formula; symmetry; case; functional; remark; result
TiTa2Sb; Ama2; -; HSE; doubtful: the average over energy may be far from the value at the Fermi level itself, and can even change the other way; electronic density of states near the Fermi level (within about 0.2 eV) 0.772 states/eV per atom
BSe (boron monoselenide); R-3m, No. 166; (0001) in-plane biaxial strain of -1%; r2SCAN+D3(BJ); -; cell volume per atom 16 Å³/atom